First-principles data

When Ge substituting for As (site 1 of 5) in Ga5AlAs5Sb (space group P3m1) (20% Ge) is calculated with B3LYP (remark: doubtful), the total magnetic moment per cell is 0.250 μ_B and the largest on-site spin moment is 0.071 μ_B. When the neutral O vacancy (VO) (site 2 of 7) in orthorhombic TaNbO5 (space group Pmm2, orthorhombic) (28 atoms per supercell) is calculated with PBEsol, the total magnetic moment per cell is 0.000 μ_B and the largest on-site spin moment is 0.000 μ_B.